DFT results

We ran r2SCAN on monoclinic Sb2AsTeSe in C2/m, No. 12 (remark: doubtful: it includes the strain energy of another functional's geometry) and found that its ΔH_f is -0.10 eV per atom.
We ran r2SCAN+D3(BJ)-ATM on tetragonal Zr3NbCu2 in P4/mmm, No. 123 and found that its ΔH_f is -0.02 eV per atom.